According to GGA-PBEsol, W5Si3-type V5Si3(101) (4.2 Å film) has a density of states within about 0.2 eV of the Fermi energy of 0.941 states/eV per atom.
At the HSE level, Y3Zn2Al3 (Cmcm) (remark: doubtful: it includes the strain energy of another functional's geometry) shows a formation energy of -0.51 eV/atom.
At the HSE level, C substituting for N in Li3N (P6/mmm) (1 in 8) shows a calculated widest gap in the density of states around EF of 0.736 eV, a calculated electronic gap between occupied and empty levels of 0.000 eV, a total magnetic moment per cell of 1 Bohr magnetons and a maximum local spin moment of 0.462 Bohr magnetons. As measured, undoped Li3N (P6/mmm) has a band gap of 2.2 eV (300 K).
According to r2SCAN+SOC, Nb5AsTe2 (Pm) (far pair) has a density of states within about 0.4 eV of the Fermi energy of 0.606 states/eV per atom.
At the DFT-LDA level, H on the O site (6-fold site) in SnCa6O8 (Fm-3m) (1 in 16) (remark: doubtful) shows a total magnetic moment per cell of 0.004 Bohr magnetons and a maximum local spin moment of 0.000 Bohr magnetons.
According to HSE, a neutral Ga-on-Si antisite defect (5-fold site) in GaIr4La2Si3 (P-4m2) (30-atom cell) has a density of states within about 0.4 eV of the Fermi energy of 0.449 states/eV per atom.
According to HSE, Ni4Pt5CoFe2 (P1) has a magnetization M of 1.23 μB per atom.
At the WC level, SnGe3(100) (P2/m) (6.8 Å film, hydrogen-capped) (remark: doubtful: a label or description may not fit the structure that was computed) shows an ionization potential (IP) of 4.31 eV.